r²SCAN gives Mn at the (10-11)[1-210] symmetric tilt grain boundary in hcp Ru (substituting for Ru 1.9 Å from the boundary plane, one solute atom per 0.66 nm²) (remark: this method missed its lab check) a segregation energy from a substitutional site in bulk Ru (negative if bound) of -0.08 eV.